compound	system	functional	remark	formation energy spread (1σ) over sites at charge -1 [eV]
V_O containing one H in amorphous In_1Ga_1Zn_2O_x	Fermi level at the conduction band minimum, against ½O2 and ½H2	DD-PBE0	a learned potential made the glass; not checked against measurements; some of its traps are shallow in r2SCAN, and may ionise in a larger cell	0.54